Computed values

1. gaseous nBuNH2⁺, doublet, cation of: butylamine: ωB97X-D3(BJ) highest Hirshfeld spin density on any one CH2 group 0.16, spin population (Hirshfeld) of the NH2 moiety 0.69